Q: What does r2SCAN give for α-Ga2O3 (R-3c) with Zr at 6.25% of the Ga positions and a dopant density of 2.6 × 10²¹ /cm³ (periodic array of neutral dopants, at the undoped r2SCAN lattice, no spin-orbit coupling) (remark: not checked against measurements)?
A: The mean E − E_VBM of the Zr d level in the CB is 5.70 eV, the lower edge of the Zr d level in the conduction band relative to the VBM is 5.59 eV, the Zr d-level top in the CB (relative to VBM) is 5.97 eV, the Zr d-level filling in the conduction band is 0.0 % and the dopant (Zr) contribution to the Zr d level within the conduction band (CB) is 72 %.

Task: estimate the HSE06 on r2SCAN geometries result for a Ga atom (bonded to 4 O; to 5 O without the defect; 1.98 Å from the defect) at an O vacancy (charge +2; the missing O was bonded to 4 Ga; nearest metals Ga at 2.0 Å, Ga at 2.1 Å, Ga at 2.5 Å, Ga at 2.7 Å and Ga at 3.1 Å) in amorphous-phase Ga2O3 (remark: such values missed their lab check; a learned potential made the glass).
Answer: ⁷¹Ga quadrupolar coupling constant C_Q -23.6 MHz

Q: What does PBEsol give for Mg at the Σ3 (111)[1-10] symmetric tilt grain boundary (coherent twin) in fcc Cu (1.51 solute atoms per nm²) (remark: the same calculation in r2SCAN missed its lab check; the solute's site lies off the boundary plane)?
A: The lowest segregation energy E_seg,min with respect to the most stable solute site in bulk Cu (negative if bound) is 0.00 eV.

Q: What does RPBE//rev-vdW-DF2 give for Ir(MeCp)(cod) adsorbed on Ir(211) precovered with 7.7 CO per nm² (1.82 nm² cell, cod: 1,5-cyclooctadiene) (remark: the same calculation in rev-vdW-DF2 missed its lab check on clean surfaces; an adsorbate's ring lies on the surface, and has nearly left its metal; it binds differently on the clean surface)?
A: The adsorption energy relative to that on the clean surface (positive = destabilized) is 2.69 eV.